Simulation summary

NiAl (CsCl structure) Σ3 (112)[1-10] STGB containing Ag substituted for Al, boundary loaded with 1.24 solute atoms per nm²; RPBE (remark: not checked against measurements); segregation energy relative to the equivalent site in bulk NiAl (negative if bound), most stable site: -0.35 eV